With HSEsol, we obtain for SrCaAg2As2 [P-3m1] an electron band mass of 0.04 m_e.

With r²SCAN, we obtain for Sr₄SeSTe₂ [No. 25] (remark: doubtful) an electron band mass of 0.38 m_e.